Calculated properties

We ran r2SCAN+rVV10 on a surface Ti atom (bonded to 2 H and 9 Ti; 0.1 Å above the adsorbate-free surface's top heavy atom) beside the adsorbed product of the step H2 → H* + H* (H2 dissociates at a bond to H) on bare Ti(0001) (coverage 0.84 per nm²) (remark: the product may have lower forms) and found that its r(Ti-H) is 1.97 Å, its lower end of the Ti–Ti bond-length range is 2.80 Å and its longest Ti-Ti bond distance is 2.95 Å.